{"compound": "Cu self-diffusion along the Σ17 (410)[001] symmetric tilt grain boundary in fcc Cu", "method": "DFT (r2SCAN)", "remark": "this method missed its lab check; may depend on the cell's width", "self-interstitial migration barrier along [1-40] (Cu) [eV]": 2.68}
{"compound": "perovskite-phase SrTiO3 with Ba occupying 1 of the Sr sites in 4 formula units", "system": "stress-free, space group Pmm2, pseudocubic axes a ≤ b ≤ c, single domain at 0 K and fixed strain", "method": "DFT (LDA)", "remark": "the same calculation in r2SCAN+rVV10 missed its lab check; a lower form of the perovskite cell exists; a very soft mode makes the permittivity uncertain along one axis; functionals disagree over twofold along one direction; the cell is polar, so this may be a frozen ferroelectric's response; its symmetry isn't settled; omits the quantum motion that keeps real SrTiO3 non-polar", "static relative permittivity ε_r (lowest principal value)": 234, "intermediate principal static dielectric constant": 432, "largest eigenvalue of the static dielectric tensor": 2990}